formula  symmetry  case  functional  remark  calculated band-gap energy [eV]
MgAl<sub>2</sub>O<sub>4</sub>  #160  (0001) biaxial strain, ε<sub>∥</sub> = -1.5%, ε<sub>⊥</sub> = 0  LAK  -  5.90
SnPb<sub>3</sub>Se<sub>3</sub>Te  #6  -  PBEsol  doubtful: the gap is so narrow that the bands may be crossed or inverted  0.06